We ran r2SCAN with semicore states on a Zn atom (bonded to 4 O at 1.92 to 2.14 Å) in amorphous InGaZnO4 of low density (4.75 g/cm³) (defect-free, quenched sample 5) (remark: such values missed their lab check; a learned potential made the glass) and found that its ⁶⁷Zn quadrupolar coupling constant C_Q is 23.8 MHz.